Computed values

Task: estimate the MACE-MPA-0+D3(BJ) (machine-learned potential) result for Ag2CdSiS4 [Pmn21] (+2.4% biaxial strain in the (010) plane).
Answer: energy relative to the unstrained cell 4.853 meV/atom and mean in-plane stress, positive in tension 1.561 GPa

Q: What does MS-B86bl give for theta-alumina (uniaxial [010] strain of -1%)?
A: The energy relative to the unstrained cell is 1.131 meV/atom and the uniaxial stress, positive in tension is -3.545 GPa.

Q: What does DFT-r2SCAN give for Al₂InScN₄ [#115] (ε_biax = -2.4% in the (100) plane)?
A: The energy relative to the unstrained cell is 16.34 meV/atom and the mean in-plane stress, positive in tension is -8.497 GPa.

Q: What does DFT-r2SCAN give for lime (calcium oxide) (sheared by +1.5% between the [110] and [001] axes)?
A: The energy relative to the unstrained cell is 0.771 meV/atom and the shear stress is 1.175 GPa.